Calculated properties

We ran DFT-r2SCAN on a neutral V$_{\mathrm{S}}$ center in Sc$_{8}$CN$_{3}$S$_{3}$ in R$\bar{3}$m, no. 166 (30-atom supercell) and found that its mean outward relaxation of the nearest neighbours around the defect is -0.028 Å and its largest displacement magnitude among host-lattice atoms is 0.045 Å.
When a neutral Zr$_{\mathrm{Ag}}$ center in ZrAgCu in P$\bar{6}$m2, no. 187 (36-atom supercell) is calculated with DFT-r2SCAN, the mean outward relaxation of the nearest neighbours around the defect is 0.065 Å and the largest displacement magnitude among host-lattice atoms is 0.109 Å.